DFT results

Calculations on mercury at the indium position (12-fold site) in LaMnIn5 [P4/mmm] (1/20 substitution) with DFT (PBEsol) yield an energy of substitution of -0.03 eV.